{"compound": "ZrCu4Al8", "space_group": "I4/mmm", "method": "PET-OMat-S (machine-learned potential)", "C44 [GPa]": 41.65, "Poisson's ratio (Hill)": 0.296, "polycrystalline P-wave velocity [km/s]": 6.068, "transverse wave speed cT in a polycrystalline solid [km/s]": 3.264, "θD from the mean sound velocity [K]": 441.9}
{"compound": "InAlPSb", "space_group": "P3m1, no. 156", "method": "r2SCAN", "lattice parameter along the a axis [Å]": 4.217, "c lattice constant [Å]": 7.077, "mass density [g/cm3]": 4.487, "⟨dNN⟩ [Å]": 2.564}